DFT results

We ran transition-state theory on rev-vdW-DF2//r2SCAN+rVV10 (no better than guessing on published processes) on the initial uptake of RuO4 with no inhibitor on Mo(110), with half a layer of O in threefold hollows (2×1) versus amorphous SiO2 with 4.1 OH per nm² (precursor at 10 Pa) (remark: this method missed its lab check on sticking probabilities; first steps on ideal surfaces, not a film's selectivity; one patch of a glass that a learned potential made; the limits are for a further step that takes 1 s or no time; the slab has a lower form; this approach missed its lab check on selectivity; uptake on O-covered Mo may be too high) and found that its lower limit of log10 of the uptake rate on O-covered Mo over that on SiO2 (150 °C) is 12.2, its lower limit of log10 of the uptake rate on O-covered Mo over that on SiO2 (250 °C) is 10.7, its lower limit of log10 of the uptake rate on O-covered Mo over that on SiO2 (350 °C) is 9.6, its upper limit of log10 of the uptake rate on O-covered Mo over that on SiO2 (150 °C) is 24.7, its upper limit of log10 of the uptake rate on O-covered Mo over that on SiO2 (250 °C) is 23.1 and its upper limit of log10 of the uptake rate on O-covered Mo over that on SiO2 (350 °C) is 21.9.
When the elementary step Al(CH3)Br2* + * → AlBr2* + CH3* on Mo(111) is calculated with harmonic transition-state theory on optB88-vdW//rev-vdW-DF2 (remark: the same calculation in rev-vdW-DF2 missed its lab check on barriers), the log10(k_f/s⁻¹) at 200 °C is 6.6, the log10(k_f/s⁻¹) at 300 °C is 7.6, the log10(k_f/s⁻¹) at 400 °C is 8.3, the log₁₀(k_−1/s⁻¹), reverse step, per site with θ = 1 for each reacting adsorbate, T = 300 °C is 8.1 and the log10 γ at 300 °C, γ = reaction probability per gas-surface collision is 0.0.
We ran optB88-vdW//rev-vdW-DF2 on the reaction CH3C(O)CHC(O)CH2O* + O* → CH3C(O)CHC(O)CHO* + OH* on Cu(111) (remark: not checked against measurements) and found that its ΔE_rxn (species adsorbed separately) is -0.09 eV.
When a free-standing α-Al2O3(01-12) slab (corundum, R-3c) with 8 cation layers (orientation given for a 4.8 × 4.8 × 13.0 Å bulk cell, excess oxygen bound as peroxide, 1 O per 24 Å² cell on each surface) is calculated with r2SCAN+rVV10 (remark: not checked against measurements; rough), the E(triplet) − E(singlet) is 3.1 eV.